crystal; system; functional; remark; ΔE_seg,FS of an interstitial solute from bulk Mo, no solute repositioning after cleavage (negative if bound) [eV]
H at the Σ5 (210)[001] symmetric tilt grain boundary in bcc Mo; one solute atom per 0.89 nm²; r2SCAN; not checked against measurements; -1.45